DFT results

* 4H-SiC, doped with 10^19.2 cm⁻³ Al, grown at 1600 °C with anion share 1: VASP (PBEsol) log10 p (cm^-3) 18.44, acceptor ionisation energy 0.160 eV, log10 of the compensating charge density in cm⁻³ 13.35, supersaturation expressed as a chemical potential difference -0.652 eV